Simulation summary

NaScGe2O6 (Pmc21), no spin; DFT (r2SCAN); formation energy: -2.3 eV/atom
monoclinic trivanadium pentoxide (Cc, no. 9); r2SCAN+U; formation energy: -2.5 eV/atom; vs lab value: V3O5 (P2/c): formation enthalpy -1933 kJ/mol (298 K)
Ti5Al2C3 (R-3m); DFT (r2SCAN); formation energy: -0.8 eV/atom
TlV2F6 (C2/m); r2SCAN+U; formation energy: -2.9 eV/atom